Calculated properties

Task: estimate the r2SCAN result for La₄PdGa₁₂ (space group No. 229) (remark: metallic, and in good metals electrons carry most of the heat).
Answer: bulk over shear modulus 1.46, longitudinal sound speed 4.52 km/s, transverse sound speed 2.71 km/s, mean sound speed 2.99 km/s, Debye temperature 324 K and minimum lattice thermal conductivity 0.73 W/(m K)

Q: What does r2SCAN give for SmPtGa (space group No. 62) (remark: metallic, and in good metals electrons carry most of the heat)?
A: The bulk over shear modulus is 3.79, the longitudinal sound speed is 3.70 km/s, the transverse sound speed is 1.64 km/s, the mean sound speed is 1.85 km/s, the Debye temperature is 202 K and the minimum lattice thermal conductivity is 0.52 W/(m K).

Q: What does r2SCAN give for Ni3CrSe2S2 (space group Cmm2) (remark: metallic, and in good metals electrons carry most of the heat)?
A: The bulk over shear modulus is 2.32, the longitudinal sound speed is 3.92 km/s, the transverse sound speed is 2.05 km/s, the mean sound speed is 2.30 km/s, the Debye temperature is 259 K and the minimum lattice thermal conductivity is 0.64 W/(m K).

Q: What does r2SCAN give for Cu₂Au₄AlSn (space group No. 166) (remark: metallic, and in good metals electrons carry most of the heat)?
A: The bulk over shear modulus is 8.66, the longitudinal sound speed is 3.15 km/s, the transverse sound speed is 1.00 km/s, the mean sound speed is 1.14 km/s, the Debye temperature is 133 K and the minimum lattice thermal conductivity is 0.44 W/(m K).

Task: estimate the r2SCAN result for BaCa₂Sn (space group No. 63) (remark: metallic, and in good metals electrons carry most of the heat).
Answer: bulk over shear modulus 1.73, longitudinal sound speed 3.36 km/s, transverse sound speed 1.92 km/s, mean sound speed 2.13 km/s, Debye temperature 186 K and minimum lattice thermal conductivity 0.34 W/(m K)

Task: estimate the r2SCAN result for Cu₁₁Sb₃ (space group No. 38) (remark: metallic, and in good metals electrons carry most of the heat).
Answer: bulk over shear modulus 3.15, longitudinal sound speed 4.32 km/s, transverse sound speed 2.04 km/s, mean sound speed 2.30 km/s, Debye temperature 284 K and minimum lattice thermal conductivity 0.81 W/(m K)

Q: What does r2SCAN give for LaTiTaO₆ (space group No. 5)?
A: The bulk over shear modulus is 2.26, the longitudinal sound speed is 5.59 km/s, the transverse sound speed is 2.95 km/s, the mean sound speed is 3.29 km/s, the Debye temperature is 415 K and the minimum lattice thermal conductivity is 1.1 W/(m K).

Q: What does r2SCAN+U give for AcMn₃Cr₄O₁₂ (space group No. 204)?
A: The bulk over shear modulus is 1.89, the longitudinal sound speed is 7.56 km/s, the transverse sound speed is 4.21 km/s, the mean sound speed is 4.69 km/s, the Debye temperature is 641 K and the minimum lattice thermal conductivity is 1.9 W/(m K).

Q: What does r2SCAN+rVV10 give for BaCa₃Se₄ (space group No. 194)?
A: The bulk over shear modulus is 1.57, the longitudinal sound speed is 4.64 km/s, the transverse sound speed is 2.72 km/s, the mean sound speed is 3.02 km/s, the Debye temperature is 296 K and the minimum lattice thermal conductivity is 0.61 W/(m K).

Task: estimate the r2SCAN+rVV10 result for SrCa₅P₄ (space group No. 12).
Answer: bulk over shear modulus 1.91, longitudinal sound speed 5.10 km/s, transverse sound speed 2.83 km/s, mean sound speed 3.15 km/s, Debye temperature 312 K and minimum lattice thermal conductivity 0.66 W/(m K)

Q: What does r2SCAN+U give for NiGe(BO₃)₂ (space group No. 148)?
A: The bulk over shear modulus is 1.73, the longitudinal sound speed is 8.42 km/s, the transverse sound speed is 4.81 km/s, the mean sound speed is 5.35 km/s, the Debye temperature is 777 K and the minimum lattice thermal conductivity is 2.4 W/(m K).

Task: estimate the r2SCAN+rVV10 result for C₂₆H₃₆N₄O₈Zn (space group No. 2).
Answer: bulk over shear modulus 2.30, longitudinal sound speed 3.83 km/s, transverse sound speed 2.01 km/s, mean sound speed 2.25 km/s, Debye temperature 327 K and minimum lattice thermal conductivity 1.0 W/(m K)

Q: What does r2SCAN give for HfZr₃Mo₈ (space group No. 160) (remark: metallic, and in good metals electrons carry most of the heat)?
A: The bulk over shear modulus is 3.13, the longitudinal sound speed is 5.53 km/s, the transverse sound speed is 2.62 km/s, the mean sound speed is 2.94 km/s, the Debye temperature is 333 K and the minimum lattice thermal conductivity is 0.87 W/(m K).

Task: estimate the r2SCAN result for PdAlCr₄S₈ (space group No. 119).
Answer: bulk over shear modulus 2.33, longitudinal sound speed 6.17 km/s, transverse sound speed 3.23 km/s, mean sound speed 3.61 km/s, Debye temperature 412 K and minimum lattice thermal conductivity 1.0 W/(m K)

Q: What does r2SCAN give for CoFeRh₄S₈ (space group No. 216)?
A: The bulk over shear modulus is 2.19, the longitudinal sound speed is 5.59 km/s, the transverse sound speed is 2.98 km/s, the mean sound speed is 3.33 km/s, the Debye temperature is 384 K and the minimum lattice thermal conductivity is 0.97 W/(m K).

Q: What does r2SCAN+U give for BaMnWO₆ (space group No. 149)?
A: The bulk over shear modulus is 2.37, the longitudinal sound speed is 5.16 km/s, the transverse sound speed is 2.68 km/s, the mean sound speed is 3.00 km/s, the Debye temperature is 366 K and the minimum lattice thermal conductivity is 0.99 W/(m K).

Q: What does r2SCAN give for AgCo3Pd2Se8 (space group R3m) (remark: metallic, and in good metals electrons carry most of the heat)?
A: The bulk over shear modulus is 3.78, the longitudinal sound speed is 4.30 km/s, the transverse sound speed is 1.90 km/s, the mean sound speed is 2.15 km/s, the Debye temperature is 238 K and the minimum lattice thermal conductivity is 0.63 W/(m K).

Q: What does r2SCAN give for MgZn₃F₈ (space group No. 8)?
A: The bulk over shear modulus is 4.56, the longitudinal sound speed is 5.45 km/s, the transverse sound speed is 2.25 km/s, the mean sound speed is 2.54 km/s, the Debye temperature is 320 K and the minimum lattice thermal conductivity is 0.99 W/(m K).

Q: What does r2SCAN+U give for CuZnCoF₆ (space group No. 15)?
A: The bulk over shear modulus is 2.73, the longitudinal sound speed is 5.23 km/s, the transverse sound speed is 2.60 km/s, the mean sound speed is 2.91 km/s, the Debye temperature is 385 K and the minimum lattice thermal conductivity is 1.1 W/(m K).

Task: estimate the r2SCAN result for La₂ScTiS₆ (space group No. 14).
Answer: bulk over shear modulus 2.19, longitudinal sound speed 5.56 km/s, transverse sound speed 2.96 km/s, mean sound speed 3.31 km/s, Debye temperature 351 K and minimum lattice thermal conductivity 0.81 W/(m K)

Task: estimate the r2SCAN+rVV10 result for C12H24CaCl2N6O7 (space group C2).
Answer: bulk over shear modulus 2.82, longitudinal sound speed 4.13 km/s, transverse sound speed 2.03 km/s, mean sound speed 2.28 km/s, Debye temperature 320 K and minimum lattice thermal conductivity 1.0 W/(m K)

Q: What does r2SCAN give for Ru₂AsP₃ (space group No. 6)?
A: The bulk over shear modulus is 1.33, the longitudinal sound speed is 7.49 km/s, the transverse sound speed is 4.59 km/s, the mean sound speed is 5.06 km/s, the Debye temperature is 609 K and the minimum lattice thermal conductivity is 1.5 W/(m K).

Q: What does r2SCAN+rVV10 give for SrTeS₃ (space group No. 33)?
A: The bulk over shear modulus is 2.25, the longitudinal sound speed is 3.63 km/s, the transverse sound speed is 1.92 km/s, the mean sound speed is 2.14 km/s, the Debye temperature is 214 K and the minimum lattice thermal conductivity is 0.47 W/(m K).

Task: estimate the r2SCAN result for LaY₂Al₂ (space group No. 127) (remark: metallic, and in good metals electrons carry most of the heat).
Answer: bulk over shear modulus 1.56, longitudinal sound speed 4.68 km/s, transverse sound speed 2.75 km/s, mean sound speed 3.05 km/s, Debye temperature 302 K and minimum lattice thermal conductivity 0.63 W/(m K)